## ThCr2Si2-type Pd2BaAs2(100) surface, 8.9 Å slab
DFT-PBE results
electronic DOS in a window of about ±0.2 eV centered on the Fermi energy: 0.388 states/eV per atom

## TiHfN(100) surface in No. 65, 3.5 Å slab
DFT-PBE results
electronic DOS in a window of about ±0.2 eV centered on the Fermi energy: 0.743 states/eV per atom

## alpha-Ti in P63/mmc, (0001) surface, 4.6 Å film
DFT (r2SCAN) results
electronic DOS in a window of about ±0.2 eV centered on the Fermi energy: 2.017 states/eV per atom

## Tc(001) surface in No. 225, 7.7 Å slab
PBE+rVV10L results
electronic DOS in a window of about ±0.2 eV centered on the Fermi energy: 1.284 states/eV per atom